Simulation summary

(111) face of silicon capped with hydrogen atoms, neutral S atom on Si's site, lateral cell area of 1.15 nm² by rev-vdW-DF2//r2SCAN+rVV10 (remark: r2SCAN+rVV10 missed its lab check) => segregation energy from the eighth atomic layer to the second atomic layer (negative if favourable) 0.11 eV, segregation energy from the eighth atomic layer to the third atomic layer (negative if favourable) 0.05 eV, segregation energy from the eighth atomic layer to the top atomic layer, with that site's H gone to the gas as ½ H2 (negative if favourable) -1.26 eV